Calculated properties

* Co₂Fe₇ (space group P-3m1): HSE N(E) within ~0.2 eV of EF 0.372 states/eV per atom, spin polarisation near the Fermi level -54.76 %, highest spin moment of any atom 3.027 Bohr magnetons
* Cr₈Ru₅(10-11) surface (space group R-3m), 7.9 Å film: r²SCAN N(E) within ~0.2 eV of EF 1.096 states/eV per atom
* AsIn₂Sb(100) surface (space group P4/nmm), 8.5 Å film: HSE (remark: doubtful) N(E) within ~0.2 eV of EF 0.287 states/eV per atom
* IrNiScTi(110) surface (space group F-43m), 4.4 Å film: rMS-RPBEl N(E) within ~0.2 eV of EF 0.945 states/eV per atom
* CuFe₂Hf₃ (space group P4/mmm): MVS N(E) within ~0.2 eV of EF 0.433 states/eV per atom
* Mo₆Nb(10-10) surface (space group R-3), 10.2 Å film: HSE12s N(E) within ~0.2 eV of EF 0.598 states/eV per atom
* gamma-FeSi₂(110) surface, 3.8 Å film: TM N(E) within ~0.2 eV of EF 0.510 states/eV per atom
* AuIr₂Mg₃Y₃ (space group P-62m): GGA-PBEsol N(E) within ~0.2 eV of EF 0.646 states/eV per atom, Hill shear modulus 32.35 GPa, VRH Young's modulus 86.97 GPa, elastic stiffness coefficient c11 131.7 GPa, elastic stiffness coefficient c12 68.59 GPa, elastic stiffness coefficient c13 78.58 GPa
* MoNi₂, (001)-oriented film, about 8 Å thick ({0001} on the underlying hexagonal axes): GGA-PBEsol N(E) within ~0.2 eV of EF 0.938 states/eV per atom
* Au₈Pd₂Y(100) surface (space group C2/m), 7.2 Å film: MGGAC (remark: doubtful) N(E) within ~0.2 eV of EF 0.387 states/eV per atom
* C₄Mo₂TaW (space group P3m1): r²SCAN+SOC N(E) within ~0.2 eV of EF 0.318 states/eV per atom
* Nb7Ru (space group I4/mmm), (100) surface, 6.9 Å film: GGA-PBEsol N(E) within ~0.2 eV of EF 1.157 states/eV per atom
* Al₄Ir₂LaPd(10-10) surface (space group R-3m), 3.7 Å film: r²SCAN (remark: doubtful) N(E) within ~0.2 eV of EF 0.515 states/eV per atom
* AlPt₂Sc₃(100) surface (space group Immm), 5.3 Å film: GGA-PBEsol N(E) within ~0.2 eV of EF 0.834 states/eV per atom
* BaCuSi (space group P4/nmm), (100) surface, 6.2 Å film: rVV10 N(E) within ~0.2 eV of EF 0.648 states/eV per atom
* ZrTiFe2 (space group P4/mmm), (110) surface, 6.4 Å film: GGA-PBEsol N(E) within ~0.2 eV of EF 1.107 states/eV per atom, highest spin moment of any atom 1.126 Bohr magnetons
* Ag₂AlCuSc₄(11-20) surface (space group R-3m), 4.7 Å film: GGA-PBEsol N(E) within ~0.2 eV of EF 1.387 states/eV per atom
* Au₃TiZn₂ (space group P4/mmm): WC N(E) within ~0.2 eV of EF 0.485 states/eV per atom, spin polarisation near the Fermi level 6.34 %, highest spin moment of any atom 0.776 Bohr magnetons
* RuCo2Ni (space group R3m): GGA-PBEsol N(E) within ~0.2 eV of EF 1.330 states/eV per atom, mean Fermi speed 2.852 10⁵ m/s, spin polarisation near the Fermi level -34.44 %, Hill shear modulus 119.2 GPa, VRH Young's modulus 309.0 GPa, elastic stiffness coefficient c11 455.9 GPa
* YTi2Ir2 (space group I4/mmm), (100) surface, 8.4 Å film: HSE N(E) within ~0.2 eV of EF 0.841 states/eV per atom
* Ag2In (space group Cmcm): r²SCAN+SOC N(E) within ~0.2 eV of EF 0.263 states/eV per atom
* Ba₂Cu₃O₅ (space group Cmmm): LDA N(E) within ~0.2 eV of EF 0.338 states/eV per atom
* Fe₂Pd₅Pt₂ (space group C2/m): HSE N(E) within ~0.2 eV of EF 0.398 states/eV per atom, spin polarisation near the Fermi level -45.39 %, highest spin moment of any atom 3.721 Bohr magnetons
* Al₂FeMn(110) surface (space group Fm-3m), 4.1 Å film: optPBE-vdW N(E) within ~0.2 eV of EF 0.674 states/eV per atom, spin polarisation near the Fermi level -25.63 %, highest spin moment of any atom 2.852 Bohr magnetons